Calculated properties

| formula | space group | system | theory | remark | result |
|---|---|---|---|---|---|
| otherwise bare Ge(001)-(2×1) | - | reaction AsH2* → AsH* + H* (decomposition of an adsorbed fragment; the group's H moves to a surface Ge atom that is bonded to its site, and its As atom bonds to a surface Ge atom that is bonded to its site) at neighbouring atoms of two dimers in one row (Ge-AsH2 and Ge-H), in-plane supercell area 2.56 nm² | HSE06-D3(BJ)//r2SCAN+rVV10 | r2SCAN+rVV10 missed its lab check on barriers | activation barrier 0.63 eV; reverse barrier 0.82 eV |
| (101) surface of α-cristobalite SiO2 with a single-silanol density of 4.9 nm⁻² | - | surface O atom (bonded to Si, and to Sc of the adsorbate; 0.4 Å below the adsorbate-free surface's top heavy atom) beside the adsorbed product of the step O-Sc(C5H5)2* + O3 → O-Sc(C5H5)(C5H5O3)* (earlier: ScCp3 binds at O-H and loses Cp as CpH), at a coverage of 0.61/nm² | HSE06 ΔSCF on r2SCAN+rVV10 geometries | its lab check passed, but had no case like this; the product may have lower forms | core-level O 1s binding energy (from the vacuum level of the adsorbate-free surface, calibrated to one measured line) 535.96 eV; core-level O 1s binding-energy shift (relative to the substrate's own line) -1.99 eV |
| surface reaction Si2Cl6(a) → 2 SiCl3(a) on Si-terminated NbSi2 (10-12) precovered with 3.9 Si per square nanometre | - | slab cell with a surface area of 1.53 nm² | r2SCAN+rVV10//rev-vdW-DF2 | the same calculation in rev-vdW-DF2 missed its lab check on clean surfaces' barriers; the search may have missed a lower arrangement of the layer; DFT didn't follow the whole path | activation barrier from the adsorbed reactant 0.48 eV; energy of the transition state relative to the gas-phase reactant -0.13 eV |
| short-circuited MoN/wz-Al0.86B0.14N/MoN heterostructure (Mo-terminated electrodes, all layers (0001)-oriented) | - | 8 cation monolayers, ordered supercell with zigzag chains of the less abundant cation, NiAs-type MoN strained to match the film in-plane, single-domain | TASK on r2SCAN+rVV10 geometries | the same calculation in r2SCAN+rVV10 missed its lab check; the electrode is strained by up to 6.4%; an interface reacted; includes any change in the interface's bonding | change in the electron barrier on polarization switching (pointing away from the electrode minus toward it) -0.19 eV |
| the Σ5 (310)[001] symmetric tilt grain boundary in bcc Mo | - | pulled along its normal at 0 K with the lateral lattice held, 52-site bicrystal 5.2 Å across at its narrowest with boundaries 13 Å apart, 520 eV cutoff, strain counted from the clean bicrystal's length | r2SCAN meta-GGA | not fully relaxed | radius of the largest void, to the nearest nucleus (at 12% strain) 2.8 Å; largest lateral slip between neighbouring atoms (at 12% strain) 0.9 Å |
| clean Al(111) surface | - | band of the twist of CH2 bonded to C and Ru (mixed with the rock of CH2 bonded to C and Ru; the higher in wavenumber of 2 such; one mode per cell) at the reacting site after the step Ru(dmbd)(CO)3 → Ru(dmbd)(CO)2* + CO* (dmbd = 2,3-dimethylbutadiene), 1.1 nm² per periodic cell | rev-vdW-DF2 | such values missed their lab check in r2SCAN+rVV10; the product may have lower forms | harmonic wavenumber 815 cm-1 |
| an N vacancy with added H near the interface of Al2O3 on Al0.25Ga0.75N(0001) | - | 1.5 Å into the Al0.25Ga0.75N from interface 1, the Ga face, (0001), of Al0.25Ga0.75N against Al2O3 | HSE06 hybrid DFT | one site in one model; the defect moves or rebonds away from this site; includes a wider rearrangement of the stack; an unsure charge correction; the passivant doesn't stay bonded at the defect; its depth differs with its charge; not checked against measurements | passivation reaction energy (negative if exothermic) exchanging atoms with H2 molecules (Fermi level at mid-gap of Al0.25Ga0.75N) 0.89 eV |
| polar orthorhombic (Pca21) ZrO2 with La on 12.5% of the cation sites and compensating vacancies on 3.12% of the O sites | - | (001) film at +2% biaxial strain, one quasi-random Zr28La4O62 cell, uniform polarization reversal through the tetragonal structure | HSE06 on r2SCAN+rVV10 geometries | not checked against measurements; the polar phase is strongly distorted; the tetragonal structure is distorted; the reversed state isn't stable | barrier to reach the tetragonal phase 5.6 meV per formula unit |
| amorphous Ga-Zn-O with Ga:Zn = 1:5 | - | O atom (bonded to 1 Ga and 3 Zn; 2.64 Å from the defect) at an O vacancy (charge +2; the missing O was bonded to 4 Zn; nearest metals Zn at 2.1 Å, Zn at 2.4 Å, Zn at 2.5 Å, Zn at 2.5 Å and Zn at 3.0 Å) | r2SCAN meta-GGA | not checked against measurements; a learned potential made the glass; without the cell's charged background, about 0.2 eV higher per unit of positive charge; with the core hole its sign may differ | initial-state O 1s binding-energy shift (relative to its element's mean in the defect-free film) 0.53 eV; initial-state O 1s binding-energy shift (relative to the same atom without the defect) 0.66 eV |
| additional Br atom in a-Ru50Ta50 | - | mean over sampled cells, zero-point vibrations neglected | RPBE on rescaled r2SCAN geometries | not checked against measurements; a site's energy may be too low, if the glass itself settled; a most stable site has a host atom moved to another place, and a lower one may have been missed; the chain of hops may not join up in DFT; for H in metallic glasses such barriers are mostly above the measured ones; a learned potential made the glass | activation energy of diffusion 2.47 eV |
| zinc-blende ZnS | F-43m | Au on Zn's site, net spin 2 μB at charge +1 and 1 μB at charge 0 | HISS | from an extrapolated curve; such barriers missed their lab check, and real ones can be far lower | classical capture barrier from the configuration-coordinate curves (hole capture at charge 0) 0.01 eV |
| β-Si3N4(0001) with 6.0 NH2 and 6.0 NH per nm² | - | band of the twist of NH2 bonded to Hf and Si (mixed with the rock of NH2 bonded to Hf and Si; the lower in wavenumber of 2 such; one mode per cell) at the reacting site after the step N-HfCl3* + NH3 → N-HfCl2(NH2)* + HCl (earlier: HfCl4 binds at N-H and loses Cl as HCl), 1.5 nm² cell | DFT (PBEsol) | not checked against measurements; the product may have lower forms | infrared intensity (per cell, field normal to the surface) 0.7 km/mol |